Task: estimate the r²SCAN result for B2 C6 Ca1 [#42].
Answer: Young's modulus 219 GPa

Task: estimate the HSE06 result for Ag2 Hg1 Se4 Si1 [#121].
Answer: Young's modulus 44.6 GPa, shear modulus 16 GPa, bulk modulus 51 GPa and A^U 0.60